{"formula": "MgO(100) (clean surface)", "case": "surface Mg atom (bonded to 5 O, and to O of the adsorbate; level with the adsorbate-free surface's top heavy atom; one of 3 alike) beside intact adsorbed W(CO)6, surface coverage 0.71 nm⁻²", "xc": "r2SCAN ΔSCF on r2SCAN+rVV10 geometries", "remark": "its lab check passed, but had no case like this", "Mg 2p3/2 chemical shift referenced to the substrate's own Mg 2p3/2 line [eV]": 0.62, "Mg 2p3/2 BE shift from the substrate line (initial-state part only) [eV]": 0.45, "final-state relaxation term in BE(Mg 2p3/2) − BE(substrate Mg 2p3/2) [eV]": 0.17}
{"formula": "bare C54-TiSi2(001)", "case": "Mg atom (bonded to 7 C, and to 2 Si and Ti of the surface) of intact adsorbed MgCp2, coverage 0.64 per nm²", "xc": "r2SCAN ΔSCF on r2SCAN+rVV10 geometries", "remark": "not checked against measurements; the thin slab distorts; the surface is metastable, as it has a lower form; partly dissociated, with a bond stretched by over 18%", "core-level Mg 2p3/2 binding-energy shift (relative to Mg bonded to 10 C in gaseous MgCp2, after adding the adsorbate-free surface's work function) [eV]": -2.03, "initial-state part of the Mg 2p3/2 shift (relative to Mg bonded to 10 C in gaseous MgCp2, after adding the adsorbate-free surface's work function) [eV]": 0.58, "final-state (screening) part of the Mg 2p3/2 shift (relative to Mg bonded to 10 C in gaseous MgCp2, after adding the adsorbate-free surface's work function) [eV]": -2.61}
{"formula": "amorphous Al2O3 with 7.2 OH groups/nm²", "case": "Mg atom (bonded to 2 C, and to 4 O of the surface) of intact adsorbed MgCp2, surface coverage 0.90 nm⁻²", "xc": "HSE06 ΔSCF on r2SCAN+rVV10 geometries", "remark": "not checked against measurements; one small patch, and a learned potential made the glass; the surface is metastable, as it has a lower form; partly dissociated, with a bond stretched by over 18%; a bond of the surface opens", "core-level Mg 2p3/2 binding-energy shift (relative to Mg bonded to 10 C in gaseous MgCp2) [eV]": -1.05}
{"formula": "amorphous InGaZnO4 with 6.9 OH groups/nm²", "case": "Mg atom (in HMgO; bonded to O, and to 3 O of the surface) of the adsorbed product of the step O-Mg(C5H5)* + H2O → O-Mg(OH)* + CpH (earlier: MgCp2 binds at O-H and loses Cp as CpH), surface coverage 0.86 nm⁻²", "xc": "r2SCAN ΔSCF on r2SCAN+rVV10 geometries", "remark": "not checked against measurements; one small patch, and a learned potential made the glass; the surface is metastable, as it has a lower form; the product may have lower forms", "core-level Mg 2p3/2 binding-energy shift (relative to Mg bonded to 10 C in gaseous MgCp2) [eV]": -0.98, "initial-state part of the Mg 2p3/2 shift (relative to Mg bonded to 10 C in gaseous MgCp2) [eV]": -0.53, "final-state (screening) part of the Mg 2p3/2 shift (relative to Mg bonded to 10 C in gaseous MgCp2) [eV]": -0.45}
{"formula": "RuAl(110) (clean surface)", "case": "Mg atom (in C5H5Mg; bonded to 5 C, and to 2 Ru and Al of the surface) of reacted MgCp2 (split into C5H5Mg (on Al and Ru) and C5H5 (on Ru)), surface coverage 1.00 nm⁻²", "xc": "RPBE ΔSCF on r2SCAN+rVV10 geometries", "remark": "not checked against measurements; other products may be lower", "core-level Mg 2p3/2 binding-energy shift (relative to Mg bonded to 10 C in gaseous MgCp2, after adding the adsorbate-free surface's work function) [eV]": -2.38}
{"formula": "clean Si-Co-Si trilayer-terminated CoSi2(111)", "case": "Mg atom (bonded to 3 C, and to Co and Si of the surface) of intact adsorbed MgCp2, surface coverage 0.91 nm⁻²", "xc": "RPBE ΔSCF on r2SCAN+rVV10 geometries", "remark": "not checked against measurements; partly dissociated, with a bond stretched by over 18%", "core-level Mg 2p3/2 binding-energy shift (relative to Mg bonded to 10 C in gaseous MgCp2, after adding the adsorbate-free surface's work function) [eV]": -0.96}
{"formula": "pristine p(2×2)-reconstructed Si(100) with buckled dimers", "case": "Mg atom (bonded to 4 C, and to 2 Si of the surface) of intact adsorbed MgCp2, surface coverage 0.85 nm⁻²", "xc": "HSE06 ΔSCF on r2SCAN+rVV10 geometries", "remark": "not checked against measurements; partly dissociated, with a bond stretched by over 18%", "core-level Mg 2p3/2 binding-energy shift (relative to Mg bonded to 10 C in gaseous MgCp2) [eV]": -0.47}
{"formula": "(101) face of alpha-cristobalite SiO2 carrying 4.9 hydroxyls per square nanometre as single silanols", "case": "Mg atom (bonded to 7 C, and to O of the surface) of intact adsorbed MgCp2, surface coverage 0.61 nm⁻²", "xc": "HSE06 ΔSCF on r2SCAN+rVV10 geometries", "remark": "not checked against measurements; partly dissociated, with a bond stretched by over 18%", "core-level Mg 2p3/2 binding-energy shift (relative to Mg bonded to 10 C in gaseous MgCp2) [eV]": -0.21}